Task: estimate the GGA-PBEsol result for a (100) film of Rb3NiO2 (about 9 Å thick, with Na for the outermost Rb).
Answer: largest spin moment on one atom 0.944 μB

Q: What does r²SCAN give for the (100) face of CrPrO4 in I4_1/amd, tetragonal (3.6 Å film)?
A: The largest spin moment on one atom is 1.852 μB.

Q: What does HISS give for the (100) surface of Mg4MnSTe4 in I-4 (19.7 Å film)?
A: The largest spin moment on one atom is 4.598 μB.

Task: estimate the HSE06 result for the (001) face of CuV4Te8 in F-43m, cubic (16.1 Å film).
Answer: largest spin moment on one atom 2.144 μB

Q: What does r²SCAN give for CrNa3H6 in R-3, rhombohedral?
A: The largest spin moment on one atom is 2.290 μB.

Q: What does HSE06 give for the (11-20) face of CrLiCs2Br6 in P-3m1, trigonal (11.2 Å film)?
A: The largest spin moment on one atom is 2.949 μB.

Q: What does PBEsol+SOC give for InNiRbCl6 in P312, trigonal?
A: The largest spin moment on one atom is 1.452 μB and the largest orbital moment on one atom, in size is 0.144 μB.

Task: estimate the r²SCAN result for the (001) face of orthorhombic perovskite CrScO3 (10.0 Å film) (remark: not the ground state).
Answer: largest spin moment on one atom 2.515 μB